## reaction Mo(C6H6)(CO)3(g) + 3/2 (CH3)2NNH2(g) → Mo(s) + C6H6(g) + 3/2 HN(CH3)2(g) + 3/2 CO2(g) + 3/2 HCN(g)
RPBE//rev-vdW-DF2 results
remark: this method missed its lab check, putting depositions too far uphill
reaction energy (electronic): -1.02 eV
ΔG$_{rxn}$ (200 °C, each gas at 1 bar): -3.22 eV
ΔG$_{rxn}$ (300 °C, each gas at 1 bar): -3.65 eV
ΔG$_{rxn}$ (400 °C, each gas at 1 bar): -4.07 eV

## reaction 1/2 [RuCl4]2(g) + 2 [AlH(CH3)2]2(g) → Ru(s) + 4 Al(CH3)2Cl(g) + 2 H2(g)
rev-vdW-DF2 results
remark: this method missed its lab check, putting depositions too far uphill
reaction energy (electronic): -4.87 eV
ΔG$_{rxn}$ (200 °C, each gas at 1 bar): -7.55 eV
ΔG$_{rxn}$ (300 °C, each gas at 1 bar): -8.07 eV
ΔG$_{rxn}$ (400 °C, each gas at 1 bar): -8.59 eV